Compound, Symmetry, System, Functional, Remark, ω_max(Γ) [cm⁻¹]
SnGeSiN4, Imma, -, r²SCAN, without LO-TO splitting, 842
RuBaAs, P4/nmm, "+2% biaxial strain in the (001) plane, other dimensions held", HSE, without LO-TO splitting, 261